Calculated properties

Calculations on S at the O site near the interface of a-HfO2 on ML WS2 (d = 0.7 Å from interface 1 into a-HfO2, local coordination 2 × Hf) with TASK (remark: one site in one model; a metastable level in HSE06; the same calculation in HSE06 missed its lab check) yield an E(+1/0) − E_v, 1L-WS2 of 0.39 eV.